DFT results

Task: estimate the DFT-PBEsol result for A15 V₃Pd (space group Pm3̄n).
Answer: ΔEf -0.16 eV/atom

Task: estimate the mBEEF result for Sr₄BiBr₅ (space group C2/m).
Answer: ΔEf -2.11 eV/atom

Q: What does optPBE-vdW give for Hf3Zr3PtPd (space group R3)?
A: The ΔEf is -0.42 eV/atom.

Task: estimate the r²SCAN+D3(BJ) result for V₂Sn₃S₃Se₇ (space group P3m1).
Answer: ΔEf -0.58 eV/atom

Task: estimate the SCAN+rVV10 result for Fe₆Cu₃PdNi₂ (space group P4/mmm) (remark: doubtful: it includes the strain energy of another functional's geometry).
Answer: ΔEf -0.02 eV/atom

Q: What does DFT-HSE06 give for LaRhPtSi₂ (space group P4/nmm)?
A: The ΔEf is -1.29 eV/atom.

Q: What does DFT-PBEsol give for BaAg₂TiTeS₂Se (space group P1)?
A: The ΔEf is -0.93 eV/atom.

Q: What does DFT-r2SCAN give for Mg₄Au₃In (space group R3̄m)?
A: The ΔEf is -0.49 eV/atom.

Q: What does DFT (LDA) give for SrPtSn (space group P2₁3) (remark: doubtful: it includes the strain energy of another functional's geometry)?
A: The ΔEf is -0.78 eV/atom.

Q: What does HSE06+D3(BJ) give for C₁₃H₆S₁₂ (space group P1̄) (remark: doubtful: it includes the strain energy of another functional's geometry)?
A: The ΔEf is 0.16 eV/atom.

Q: What does DFT (LDA) give for Ba₆NiAu (space group P3̄1c)?
A: The ΔEf is -0.19 eV/atom.

Q: What does WC give for NbGe2O6 (space group P-31m) (remark: doubtful: it includes the strain energy of another functional's geometry)?
A: The ΔEf is -1.93 eV/atom.